Calculated properties

Calculations on Cu1 Li7 (space group No. 65) with hybrid DFT (HSE06) (remark: doubtful: it includes the strain energy of another functional's geometry) yield a ΔH$_{f}$ of 0.0 eV atom⁻¹.
Calculations on TiIr2B4 (space group Immm) with RPA@r2SCAN (remark: doubtful: it includes the strain energy of another functional's geometry) yield a ΔH$_{f}$ of -0.5 eV atom⁻¹.
With hybrid DFT (HSE06), we obtain for Ge1 La6 Pb2 (space group No. 38) (remark: doubtful: it includes the strain energy of another functional's geometry) a ΔH$_{f}$ of -0.7 eV atom⁻¹.
With r2SCAN+D4, we obtain for rh-indium sesquioxide (+6.75% shear strain between [1-100] and [11-20]) (remark: doubtful) a reciprocal of the direction-averaged inverse hole effective mass of 1.381 m₀.
Calculations on Br1 Cs1 O6 Pd1 (space group No. 149) (+0.75% biaxial strain in the (11-20) plane) with hybrid DFT (HSE06) yield a cell parameter a of 5.004 Å, a unit cell dimension c of 6.888 Å, a density ρ of 4.643 g/cm^3, a ⟨d$_{NN}$⟩ of 1.949 Å, a minimum distance from Pd to its nearest neighbors of 1.977 Å and a maximum distance from Pd to its first-shell neighbors of 1.984 Å.
With hybrid DFT (HSE06), we obtain for Pb4SSe2Te (space group R3m) (R3m order with 10% unlike pairs) a ΔH$_{f}$ of -0.6 eV atom⁻¹.
Calculations on Co1 Fe1 Mn2 (space group No. 38) (+0.5% biaxial strain in the (001) plane) with DFT (r2SCAN) yield a cell parameter a of 3.862 Å, a b lattice parameter of 2.434 Å, a unit cell dimension c of 17.43 Å, a density ρ of 9.107 g/cm^3, a ⟨d$_{NN}$⟩ of 2.336 Å and a minimum distance from Co to its nearest neighbors of 2.311 Å.
Calculations on Mo8Co (space group I4/mmm) with SevenNet-0 (machine-learned potential) yield a bulk elastic modulus of 248 GPa.
Calculations on SrAu4Sb4 (space group I4/m) with hybrid DFT (HSE06) yield a ΔH$_{f}$ of -0.3 eV atom⁻¹.
With DFT (PBEsol), we obtain for Au5 Co4 (space group No. 139) a ΔH$_{f}$ of 0.2 eV atom⁻¹.
Calculations on HfFe2O (space group Cmmm) (spins up-up-down) with AM05 yield a total magnetic moment per atom of 0.4 μ_B/atom.
With DFT (r2SCAN), we obtain for γ-TeO2 (space group P212121) (-2% uniaxial strain along [001]) a reciprocal of the direction-averaged inverse hole effective mass of 3.052 m₀, a median optical transition energy E$_{med}$ of 6.851 eV, an elastic strain energy of 1.047 meV/atom and a uniaxial stress (+ tensile, − compressive) of -0.923 GPa.